La3AgSb2Te2 [Cc], (010) surface | r2SCAN+rVV10 | surface formation energy 0.85 J/m2
Y3AlC3 [P63/m] | r2SCAN+rVV10 | total magnetic moment per atom 0.00 μB per atom
TiWN2 [P-6m2] | DFT (r2SCAN) | bulk elastic modulus 335 GPa
KO2Th2 [I4/mmm] | r2SCAN+rVV10 (remark: the magnetic order is undecided) | maximum local magnetic moment 0.06 μB | magnetization 0.05 T | Fermi-level spin polarization magnitude 15 %